Simulation summary

formula; case; functional; remark; net s spin on the atom (in its PAW sphere) [electrons]
a-InGaZnO4; "H atom (neighbours Ga at 1.57 Å (which has 3 O); nearest O at 2.46 and 2.60 Å) at an O vacancy holding one H (charge 0; as H on metal; the missing O was bonded to 2 In and 1 Ga; nearest metals Ga at 2.1 Å, Ga at 2.3 Å, In at 2.5 Å, In at 2.7 Å and In at 3.4 Å)"; LAK on r2SCAN geometries; "a learned potential made the glass; it may ionize in a larger cell; this form is never the stable one in HSE06"; 0.004